DFT results

According to r2SCAN, an O atom (bonded to 1 In and 2 Ga; 3.51 Å from the defect) at an O vacancy (charge 0; the missing O was bonded to 2 In and 2 Zn; nearest metals In at 1.4 Å, Zn at 1.8 Å, In at 2.4 Å, Zn at 2.8 Å and In at 3.8 Å) in a-InGaZnO4 (remark: not checked against measurements; a learned potential made the glass; with the core hole its sign may differ) has an initial-state O 1s core-level binding energy shift relative to the O average in the defect-free film of 0.13 eV and an initial-state O 1s core-level shift (CLS) from the same atom's binding energy in the pristine structure of -0.05 eV.